Computed values

Task: estimate the harmonic transition-state theory on RPBE//rev-vdW-DF2 result for decomposition of adsorbed CCHCHCCCH2CH2CO to adsorbed CH2CH2CCCHCHC and adsorbed CO on the Ir(211) surface.
Answer: log10 k_fwd (s⁻¹) at 200 °C 7.9, log10 k_fwd (s⁻¹) at 300 °C 8.9, log10 k_fwd (s⁻¹) at 400 °C 9.7 and log10 of the reverse rate constant in s⁻¹ at 300 °C, per site at unit coverages 4.9

Task: estimate the PBEsol ΔSCF on r²SCAN+rVV10 geometries result for an O atom (bonded to C, and to Ru of the surface) of intact adsorbed EtCOOH on clean Ru(0001) (surface coverage 0.99 nm⁻²) (remark: not checked against measurements).
Answer: core-level O 1s binding-energy shift (relative to O bonded to C in gaseous EtCOOH, after adding the adsorbate-free surface's work function) -0.68 eV

Task: estimate the r²SCAN+rVV10//rev-vdW-DF2 result for CH3N(ads) → CH3(ads) + N(ads) on NiAl(110) with mixed Al/Ni termination (remark: not checked against measurements).
Answer: reaction energy E_rxn, non-interacting separate adsorbates 0.46 eV

Task: estimate the r2SCAN result for an O atom (bonded to 2 In and 2 Ga at 1.95 to 2.27 Å) in amorphous indium gallium oxide with an atomic In:Ga ratio of 1:5 (no defects, quench #1) (remark: such values missed their lab check; a learned potential made the glass).
Answer: ¹⁷O NMR quadrupolar coupling parameter C_Q 3.26 MHz and asymmetry parameter η of the electric field gradient tensor 0.41

Q: What does r2SCAN give for an O atom (bonded to 2 Ga and 1 Zn; 3.58 Å from the defect) at an O vacancy (charge 0; the missing O was bonded to 2 Ga and 1 Zn; nearest metals Ga at 1.4 Å, Zn at 1.8 Å, Ga at 2.1 Å, Ga at 3.3 Å and Zn at 3.3 Å) in amorphous gallium zinc oxide with an atomic Ga:Zn ratio of 1:1 (remark: not checked against measurements; a learned potential made the glass; with the core hole its sign may differ)?
A: The initial-state O 1s core-level binding energy shift relative to the O average in the defect-free film is 0.02 eV and the initial-state ΔBE(O 1s) vs. the same atom without the defect is -0.04 eV.

Q: What does rev-vdW-DF2 give for AlFI2 adsorbed on Al-terminated Al3Ta(110)?
A: The ΔZPE of adsorption is 0.01 eV, the Bader charge on the adsorbate (net) is -0.97 e, the work function change upon adsorption at one adsorbate per 1.4 nm² is 0.31 eV and the highest harmonic wavenumber of the adsorbate is 463 1/cm.

Task: estimate the PBEsol on rescaled r²SCAN geometries result for Cl trapped at a vacancy in Rh (space group Fm-3m) (vacancies in equilibrium, under 1 bar of Cl2, if no compound forms) (remark: not checked against measurements).
Answer: common logarithm of the equilibrium Cl-to-host atom ratio in solid solution at 100 °C -41.8, common logarithm of the equilibrium Cl-to-host atom ratio in solid solution at 400 °C -24.4 and common logarithm of the equilibrium Cl-to-host atom ratio in solid solution at 800 °C -16.3

Q: What does ωB97M(2)//PBE0-D3(BJ) give for the gas-phase reaction SiH2F2 → SiF2 + H2 (remark: the same calculation in ωB97M-V missed its lab check on main-group barriers)?
A: The ΔH‡ at 298 K for one step is 367.6 kJ/mol.

Q: What does PBEsol give for the band of the symmetric C-H stretch of CH3 bonded to Al (2 modes per cell) at the reacting site after the step Si-H* + AlMe3 → Si-AlMe2* + CH4 on Si(100)-(2×1), with one H on each dimer atom (1.2 nm² cell) (remark: not checked against measurements; the product may have lower forms)?
A: The IR intensity per cell with the field normal to the surface is 2.3 km/mol.

Task: estimate the transition-state theory on rev-vdW-DF2//r²SCAN+rVV10 result for methoxo(methyl)bis(methylcyclopentadienyl)hafnium adsorbed on a full inhibitor layer of butanethiol (bound by BuSH → C4H9* + S* + ½ H2; 2.7 per nm²), less one molecule per cell, on clean W(110) (surface cell area 1.48 nm², p = 10 Pa) (remark: not checked against measurements; with estimated vibrations).
Answer: common logarithm of the fraction of sites occupied by the intact molecule at equilibrium at 250 °C, disregarding reactions -6.5

Task: estimate the r2SCAN result for a carbon vacancy defect in 4H-silicon carbide (at the k site of the C sublattice, magnetization 1 μB (charge state +1) and 0 μB (charge state 0), metastable geometry in charge state 0).
Answer: configuration-coordinate difference ΔQ between the q = +1 and q = 0 equilibrium geometries 1.78 amu^½ Å and largest atomic displacement between the +1 and 0 charge states 0.16 Å

Task: estimate the PBEsol ΔSCF on r²SCAN+rVV10 geometries result for a surface Ni atom (bonded to H and 5 Si, and to Ge of the adsorbate; 0.2 Å above the adsorbate-free surface's top heavy atom) beside intact adsorbed GeH4 on NiSi(010) (clean surface, Pnma indexing, b = shortest axis) (surface coverage 0.89 nm⁻²) (remark: its lab check passed, but had no case like this; the thin slab distorts; the surface is metastable, as it has a lower form; partly dissociated, with a bond stretched by over 18%; at best metastable, as a reacted form is lower).
Answer: ΔBE(Ni 2p3/2) vs. the substrate peak -0.42 eV

Q: What does r²SCAN+rVV10 give for HfCl4 on AlN(0001) with 75% of top Al sites capped by OH and 25% by H2O (1.00 intact molecules per nm²) (remark: the slab has an unscreened polarization field; the surface is metastable, as it has a lower form; at best metastable, as a reacted form is lower in r2SCAN+rVV10; a bond of the surface opens)?
A: The Bader charge on the adsorbate (net, positive for electron loss) is -0.08 e and the vacuum energy level shift on adsorption is 1.96 eV.

Task: estimate the ωB97M-V//ωB97X-D3(BJ) result for AlF3 + SiCl4 → AlClF2 + SiCl3F (gas-phase ligand exchange) (remark: not checked against measurements).
Answer: activation enthalpy at 298 K relative to the separated reactants on the singlet surface 2.9 kJ/mol

Task: estimate the ωB97M-V//ωB97X-D3(BJ) result for the gas-phase ion-pair formation e⁻ + TeCl(SMe) → Te(SMe)⁺ + Cl⁻ + e⁻ (remark: not checked against measurements; a ground state's spin is unsure).
Answer: 0 K thermochemical limit for the reaction 7.23 eV

Q: What does HSE06 (relaxed in HSE06) give for amorphous indium gallium oxide (1:2 In:Ga) with one O replaced by N (3-fold O site, pre-defect bonds to Ga of 1.88/1.91/1.95 Å) (remark: a learned potential made the glass; not checked against measurements, and a related check on crystals missed; one site in one model)?
A: The reaction energy for filling the oxygen vacancy with ½N2 (charge state 0 → -1, Fermi level at the CBM, negative if favorable) is -0.92 eV and the reaction energy for filling the oxygen vacancy with ½N2 (charge state +2 → -1, Fermi level at the CBM, negative if favorable) is -1.14 eV.